Hf(NMe2)4 adsorbed on W(110), with half a layer of O in threefold hollows (2×1), coverage 0.88 per nm², reacted: split into HfC6H18N3 (on O and W) and C2H6N (on W), 1 Hf-N bond opened by rev-vdW-DF2 (remark: not checked against measurements; other products may be lower) -> adsorption energy of the reacted state relative to the gas-phase molecule (negative if exothermic) -2.72 eV
polar Pca2₁ phase of Hf0.5Zr0.5O2 with 6.25 cat.% Al and compensating vacancies on 1.56% of O sites, (001) film at +1% biaxial strain, one quasi-random Hf15Zr15Al2O63 cell, single domain, axis 1 the long one and 3 along the polarization as counted from fluorite by DFT (LDA) (remark: not checked against measurements) -> elastic tensor component C11 310 GPa, elastic tensor component C22 382 GPa, elastic tensor component C33 378 GPa, elastic tensor component C23 128 GPa, elastic tensor component C13 100 GPa, elastic tensor component C12 117 GPa
amorphous In-Ga-Zn oxide (In:Ga:Zn = 2:1:2), O atom (bonded to 3 Zn; 2.75 Å from the defect) at interstitial H (charge +1; as a hydroxyl; nearest metals In at 2.6 Å, In at 2.7 Å, Zn at 2.7 Å, Zn at 2.8 Å and Zn at 3.0 Å) by DFT-r2SCAN (remark: not checked against measurements; a learned potential made the glass; without the cell's charged background, about 0.2 eV higher per unit of positive charge; with the core hole its sign may differ) -> O 1s binding energy shift in the initial-state approximation, relative to the O mean in the pristine film -0.30 eV, initial-state ΔBE(O 1s) vs. the same atom without the defect 0.08 eV
rhombohedral Y4Rh9Si5 (No. 166), r2SCAN structure by r²SCAN + Boltzmann transport with a constant mean free path (remark: this method missed its lab check; so anisotropic that a polycrystal's value can lie far from the mean) -> ordinary R_H at 295 K (H ∥ a, low-field limit, negative if electron-like) 3.71 ×10⁻¹⁰ m³/C, low-field ordinary Hall coefficient R_H at 295 K for B ∥ c 7.26 ×10⁻¹⁰ m³/C, ordinary ⟨R_H⟩ (295 K, B → 0, orientation average) 4.89 ×10⁻¹⁰ m³/C
aqueous [MoO3(C6H4O2)]²⁻, distorted trigonal bipyramidal, singlet, ligand bound by 2 phenolic O; ligand, in any protonation state: catecholate by B3LYP-D4/C-PCM with no outer waters -> shortest bond length from Mo to the ligand's phenolic O 2.066 Å, longest bond length from Mo to the ligand's phenolic O 2.155 Å, shortest bond length from Mo to oxo 1.751 Å, longest bond length from Mo to oxo 1.757 Å
isolated neutral Co–Tc atom pair, lowest electronic state found, relative to the separate atoms by scalar-relativistic Hartree-Fock (remark: not checked against measurements) -> interaction energy ΔE_int at 2 Å 3.517 eV
gaseous CoCl(CO)2, name: dicarbonylchlorocobalt by ωB97M-V//ωB97X-D3(BJ) (remark: not checked against measurements; spin-contaminated) -> vertical electron affinity EA_v 1.23 eV, anion vertical detachment energy 1.91 eV
complex formed between MoOCl4 and SiF(OSiH3)3 in the gas phase before they react to yield MoOCl3F and SiCl(OSiH3)3, singlet; second reactant: a molecular model of a fluoride; surface modeled: silica by PW6B95-D3(BJ)//ωB97X-D3(BJ) (remark: not checked against measurements) -> enthalpy minus the summed enthalpies of the isolated reactants, all at 298 K -51.6 kJ/mol